β-Ti₄Bi₂O₁₁, (010) face, Ti4Bi2O11-terminated, with Ti4Bi2O11 beneath / r²SCAN / theoretical gap at face 2.50 eV
MnCa₄F₁₀ (R3̄m, No. 166), (0001) face, F-terminated, with Ca, F, F, Ca, F and F beneath / r2SCAN+U / theoretical gap at face 5.29 eV
TiBaO₃ (P6₃/mmc, No. 194), (112̄0) face, terminated by a half-occupied layer of O, with O beneath / r²SCAN / theoretical gap at face 2.25 eV
AlGa₃P₄ (P4̄3m, No. 215), (100) face, terminated by a half-occupied layer of Ga, with 2 P beneath / r²SCAN / theoretical gap at face 1.25 eV
SnP2O7 (P-1), (100) surface, ending in 2 O over O / r²SCAN / theoretical gap at face 2.55 eV
B6P (R-3m), (0001) surface, ending in 3 B over P, 3 B and 3 B / r²SCAN / theoretical gap at face 1.67 eV
Pb2HgCrO6 (P-1), (010) surface, ending in O over O and CrO / r2SCAN+rVV10 / theoretical gap at face 1.98 eV
beta-V₂Mn₂O₇ (C2/m, No. 12), (111) face, O-terminated, with O beneath / r2SCAN+U / theoretical gap at face 1.29 eV
IrCuF₆ (P1̄, No. 2), (101̄) face, terminated by a half-occupied layer of F, with 2 F, CuIr, 2 F, 2 F, 2 F, CuIr, 2 F, 2 F, 2 F, CuIr, 2 F and 2 F beneath / r²SCAN / theoretical gap at face 0.29 eV
MgSr₂Ge₂O₇ melilite, (100) face, O-terminated, with Sr beneath / r²SCAN / theoretical gap at face 3.13 eV
anglesite (PbSO₄), (101) face, Pb-terminated, with 2 O beneath / r²SCAN / theoretical gap at face 4.69 eV
TeSe₂ (C2/m, No. 12), (111) face, terminated by a half-occupied layer of TeSe₂, with TeSe₂ beneath / r2SCAN+rVV10 / theoretical gap at face 0.82 eV
RhScMgO₄ (Imma, No. 74), (101) face, terminated by a half-occupied layer of Sc, with Mg beneath / r²SCAN / theoretical gap at face 0.89 eV
ScFe₂F₉ (P3̄m1, No. 164), (0001) face, terminated by a half-occupied layer of F, with Fe beneath / r2SCAN+U / theoretical gap at face 2.42 eV
Ba3MnSb2O9 (C2/c), (001) surface, ending in half a plane of Mn over O / r2SCAN+U / theoretical gap at face 1.62 eV
BeGeSb2 (I-42d), (110) surface, ending in Sb over BeGe / r2SCAN+rVV10 / theoretical gap at face 0.00 eV
Er₂Ba₃O₅Cl₂ (I4/mmm, No. 139), (001) face, Cl-terminated, with Ba beneath / r²SCAN (remark: 4f levels left out) / theoretical gap at face 4.23 eV
Ca2ZrSi4O12 (P21/m), (010) surface, ending in half a plane of CaZr over 2 O / r²SCAN / theoretical gap at face 3.68 eV
CuLaCaSe₂S (Cmcm, No. 63), (001) face, terminated by a half-occupied layer of CaCuS, with Se beneath / r²SCAN / theoretical gap at face 0.91 eV
beta-Rb₂C₂O₄, (010) face, RbO-terminated, with C beneath / r²SCAN / theoretical gap at face 3.18 eV
Fe₂Ba₃O₆ (I4/mmm, No. 139), (103) face, Ba-terminated, with O beneath / r2SCAN+U / theoretical gap at face 1.95 eV
Tl3SbS4 (P-1), (010) surface, ending in Tl over S / r2SCAN+rVV10 / theoretical gap at face 1.55 eV
Hf₇Ca₂O₁₆ (R3̄, No. 148), (112̄3) face, terminated by 5 O, with 3 O beneath / r²SCAN / theoretical gap at face 4.91 eV
Ca2Nb2O7 (Cmc21), (010) surface, ending in O over Ca and O / r²SCAN / theoretical gap at face 3.45 eV